Computed values

Sc2HfSe4 (P2/m)
functional: r²SCAN+rVV10
formation energy per atom: -1.8 eV atom⁻¹

cinnabar-type mercury telluride, temperature: 300, carriers: electrons, doping: 19
functional: strained cells' stresses (r²SCAN+rVV10)
longitudinal elastic constant c$_{l}$ (input to AMSET): 45 GPa

Ca(OH)F (P213), gap: HSE06, wavelength: 193, thickness: 500
functional: r²SCAN with independent particles and HSE06's gap, where absorption reaches 1 per μm
optical absorption edge taken at α = 1 μm⁻¹: 7.41 eV

lanthanum dititanate (#4)
functional: DFT-HSE06
theoretical E$_{gap}$: 4.5 eV
expt.: band gap = 3.8 eV (monoclinic perovskite)

B2 RuSc (#221)
functional: DFT-r2SCAN
volumetric mass density: 7.42 g/cc
electronic density of states at the Fermi level N(E$_{F}$): 0.74 per eV per atom
expt.: density = 7.4 g/cm³ (B2)

copper hydride (#186)
functional: DFT-HSE06
theoretical E$_{gap}$: 1.5 eV

intermetallic RbNa$_{2}$ (#129)
functional: DFT-r2SCAN
intrinsic resistivity at 300 K: 19 μΩ cm

Ti$_{4}$Mo$_{2}$ZnGe (titanium molybdenum zinc germanide) (#123)
functional: PBEsol with the coupling to phonons
Sommerfeld constant γ: 12.81 mJ/(mol K²)

intermetallic RbIn$_{4}$Bi$_{3}$ (#123)
functional: r²SCAN+rVV10
highest Γ-point phonon frequency without LO–TO splitting: 120 cm⁻¹
wavenumber of the softest optical phonon: 25 cm⁻¹
frequency of Rb vibrating in phase with its periodic images: 69 cm⁻¹

Tl4Sn2SiO3(PO4)2 (P21)
functional: G0W0 with spin-orbit coupling
theoretical E$_{gap}$: 4.1 eV

CsI (Fm-3m)
functional: DFT-r2SCAN
total magnetic moment per atom: 0.0 μB per atom

monoclinic zirconia
functional: DFT-r2SCAN
bulk elastic modulus: 189 GPa
expt.: bulk modulus = 210 GPa (ZrO2 type, 7-coordinated)

intermetallic Mg$_{2}$Pd (#139)
functional: DFT-r2SCAN
volume per atom: 18 Å³ per atom

PbTiO3 (R3m)
functional: r²SCAN+rVV10
formation energy per atom: -2.6 eV atom⁻¹
expt.: PbTiO3 (macedonite, P4mm): formation enthalpy = -1198.7 kJ/mol (298.15 K)

intermetallic Ta$_{4}$NiBe (#124)
functional: DFT-r2SCAN
volume per atom: 15 Å³ per atom

HfRhSb (hafnium rhodium antimonide) (#186)
functional: DFT-r2SCAN
total magnetic moment per atom: 0.0 μB per atom

LiBeP (P-6m2)
functional: DFT-HSE06
volumetric mass density: 1.75 g/cc
expt.: LiBeP (anti-PbFCl type, P4/nmm): density = 1.98 g/cm³

LiCuF$_{4}$ (lithium copper fluoride) (#65)
functional: DFT-r2SCAN
volume per atom: 10 Å³ per atom

LaPt$_{2}$B (lanthanum platinum boride) (#180)
functional: DFT-r2SCAN
volumetric mass density: 12.63 g/cc
formation energy ΔE$_{cp}$ relative to the most competing phases: -14 meV/atom
E$_{coh}$ per atom: 6.38 eV atom⁻¹
electronic density of states at the Fermi level N(E$_{F}$): 0.26 per eV per atom

C$_{3}$KPtSb (#164)
functional: DFT-r2SCAN
formation energy per atom: -0.2 eV atom⁻¹

AcSnGe (actinium tin germanide) (#63)
functional: DFT-r2SCAN
volumetric mass density: 7.72 g/cc
formation energy ΔE$_{cp}$ relative to the most competing phases: 17 meV/atom
E$_{coh}$ per atom: 4.22 eV atom⁻¹
electronic density of states at the Fermi level N(E$_{F}$): 0.55 per eV per atom

intermetallic PdCuBe$_{2}$ (#225)
functional: DFT-PBE
volume per atom: 11 Å³ per atom

K$_{3}$Na$_{2}$F$_{5}$ (potassium sodium fluoride) (#139)
functional: DFT-r2SCAN
volumetric mass density: 2.60 g/cc
formation energy ΔE$_{cp}$ relative to the most competing phases: 71 meV/atom
E$_{coh}$ per atom: 3.78 eV atom⁻¹

NaZn$_{2}$As$_{2}$ (sodium zinc arsenide) (#139)
functional: rev-vdW-DF2
formation energy per atom: -0.2 eV atom⁻¹